{"compound": "interstitial O in amorphous In2O3", "system": "charge -1, with O bonded to In at 2.09 Å, In at 2.10 Å, In at 2.20 Å", "method": "r2SCAN", "remark": "a learned potential made the glass", "atoms-in-molecules (AIM) charge on that oxygen atom [e]": -1.07}
{"compound": "InGaZnO4 in the amorphous state", "system": "O atom (bonded to 2 In, 1 Ga and 1 Zn; 3.44 Å from the defect) at an O vacancy holding one H (charge -1; as H on metal; the missing O was bonded to 3 In and 1 Ga; nearest metals Ga at 1.5 Å, Zn at 1.9 Å, Ga at 2.2 Å, Zn at 3.2 Å and Ga at 3.3 Å)", "method": "LAK on r2SCAN geometries", "remark": "such values missed their lab check; a learned potential made the glass; metals trap two of the electrons, and in HSE06 such forms are almost never as stable as charge +1", "C_Q (e²qQ/h) of ¹⁷O [MHz]": 1.88}
{"compound": "NiCl2(10-14) surface", "system": "ligand transfer Cl* + Si(CH3)3(NMe2) → NMe2* + SiCl(CH3)3, which hands NMe2 to a top Ni atom (originally bonded to 5 Cl), 1.44 nm² slab cell", "method": "RPBE//r2SCAN+rVV10", "remark": "r2SCAN+rVV10 missed its lab check on barriers; includes a rearrangement after desorption; its electronic state is in doubt", "overall barrier including desorption (largest rise from any state to a later one) [eV]": 1.91}
{"compound": "initially bare anatase TiO2(101), after replacing 5.2 O per nm² by S", "system": "reaction O(surface) + H2S(g) → S(surface) + H2O(g), 1.16 nm² slab cell", "method": "r2SCAN+rVV10", "remark": "not checked against measurements", "coverage-averaged reaction energy, 0 → this coverage [eV]": 0.23, "average reaction energy from 3.4 per nm² to this coverage [eV]": 0.25}
{"compound": "the gas-phase reaction MoCl5 + cyclo[NHSiH2NHSiH2] → Mo(NHSiH2NHSiH2Cl)Cl4", "system": "second reactant: a molecular model of a silazane ring of two Si; surface modeled: silicon nitride", "method": "ωB97M-V//ωB97X-D3(BJ)", "remark": "not checked against measurements; a structure keeps a stray imaginary mode", "enthalpic barrier at 298 K from infinitely separated reactants along the doublet reaction path [kJ mol⁻¹]": -54.5}
{"compound": "dehydrated amorphous SiO2 with strained, exposed Si sites and 1.4 free OH/nm²", "system": "N atom (in C2H6N; bonded to 2 C, and to Si of the surface) of reacted ZrCp(NMe2)3 (split into C9H17N2Zr (on O) and C2H6N (on Si)), adsorbed at an areal density of 0.69/nm²", "method": "PBEsol ΔSCF on r2SCAN+rVV10 geometries", "remark": "not checked against measurements; one small patch, and a learned potential made the glass; the surface is metastable, as it has a lower form; other products may be lower", "N 1s core-level shift (CLS) referenced to N with 2 C and one Zr as bonded neighbors in an isolated ZrCp(NMe2)3 molecule [eV]": 1.20}
{"compound": "wurtzite ZnO", "space_group": "P63mc", "system": "Se on O's site, with the pure elements as reservoirs", "method": "rev-vdW-DF2 with HSE06 band edges", "remark": "not checked against measurements", "defect formation enthalpy with the Fermi energy at midgap [eV]": 3.18, "most stable charge state with the Fermi level at midgap [e]": 0.00}
{"compound": "Pca2_1 HfO2 (011) slab in vacuum (12 cation layers)", "system": "polarized along c, with OH⁻ and H⁺ bound to the positive and negative surfaces respectively, each at a coverage of 1 per 37 Å²", "method": "r2SCAN+rVV10", "remark": "not checked against measurements", "mean cation–anion bond length in cation layer 7 (numbered from the positively polarized face) [angstrom]": 2.131, "mean cation–anion bond length in cation layer 8 (numbered from the positively polarized face) [angstrom]": 2.131, "mean cation–anion bond length in cation layer 9 (numbered from the positively polarized face) [angstrom]": 2.130, "mean cation–anion bond length in cation layer 10 (numbered from the positively polarized face) [angstrom]": 2.130, "mean cation–anion bond length in cation layer 11 (numbered from the positively polarized face) [angstrom]": 2.137, "mean cation–anion bond length in cation layer 12 (numbered from the positively polarized face) [angstrom]": 2.080}